Computed values

At the PET-OMat-S+D3(BJ) (machine-learned potential) level, CdZnHgSSe2 [P1, triclinic] shows a bulk modulus B of 56 GPa.